Simulation summary

bixbyite In2O3 (Ia-3), Mo on In's site next to interstitial F, charge 0, spin 1, on the In site with 6 O at a mean 2.19 Å, about C1 symmetry, nucleus: In with 6 O at 2.13 to 2.25 Å, 3.34 Å from the atom with the most spin by HSE06 (remark: rough, as it's sensitive to the k-mesh; the isotropic part lacks core polarization) → smallest-magnitude principal value of the ¹¹⁵In hyperfine tensor 125 MHz, intermediate-magnitude principal value of the ¹¹⁵In hyperfine tensor 125 MHz, largest-magnitude principal value of the ¹¹⁵In hyperfine tensor 132 MHz
HfO₂ (hafnium oxide) (Pca2₁, #29), In-for-Hf substitution, charge 0, spin 1/2, about C1 symmetry, nucleus: In with 7 O at 2.07 to 2.47 Å, part of the defect, 2.47 Å from the atom with the most spin by HSE06 (remark: a lower, rearranged state exists; the electron may be partly the host's own; the isotropic part lacks core polarization) → smallest-magnitude principal value of the ¹¹⁵In hyperfine tensor -96.0 MHz, intermediate-magnitude principal value of the ¹¹⁵In hyperfine tensor -103 MHz, largest-magnitude principal value of the ¹¹⁵In hyperfine tensor -104 MHz
InP (indium phosphide), Au-for-In substitution, charge +1, spin 3/2, about Td symmetry, nucleus: In with 4 P at 2.56 Å, 7.24 Å from the atom with the most spin, mean of 12 alike by HSE06 (remark: the ground state is unsure; the isotropic part lacks core polarization) → smallest-magnitude principal value of the ¹¹⁵In hyperfine tensor -0.82 MHz, intermediate-magnitude principal value of the ¹¹⁵In hyperfine tensor -2.32 MHz, largest-magnitude principal value of the ¹¹⁵In hyperfine tensor -2.32 MHz
Si (silicon), pair made of a substitutional In impurity and a Ni interstitial defect, charge 0, spin 1/2, about Cs symmetry, nucleus: In with 4 Si at 2.48 to 2.68 Å and 1 Ni at 2.53 Å, part of the defect, 2.53 Å from the atom with the most spin by HSE06 (remark: the isotropic part lacks core polarization) → smallest-magnitude principal value of the ¹¹⁵In hyperfine tensor -59.4 MHz, intermediate-magnitude principal value of the ¹¹⁵In hyperfine tensor -68.7 MHz, largest-magnitude principal value of the ¹¹⁵In hyperfine tensor 115 MHz